Calculated properties

Calculations on Li adatom on free-standing O-doped 1H-WSe₂ monolayer (one upper-face Se replaced by O) with rev-vdW-DF2 on r2SCAN+rVV10 geometries (remark: the same calculation in r2SCAN+rVV10 missed its lab check) yield a binding energy (at its deepest site, against the free atom, positive if bound) of 1.55 eV, an energy relative to the free atom (at the transition state for passing through) of 2.52 eV, an energy relative to an adatom on the pristine sheet (at its deepest site) of -0.52 eV and an energy relative to an adatom on the pristine sheet (at the transition state for passing through) of 3.55 eV.
Calculations on Co(iPr-amd)2 adsorbed on Co/Si-terminated CoSi(100) (iPr-amd: N,N'-diisopropylacetamidinate) with rev-vdW-DF2 (remark: close to its periodic image, so may depend on the cell's size) yield a zero-point energy change on adsorption of 0.06 eV, a net Bader charge on the adsorbate of -1.17 e, a work function change on adsorption (one adsorbate per 1.56 nm²) of -1.64 eV and a highest harmonic wavenumber of the adsorbate of 3127 cm-1.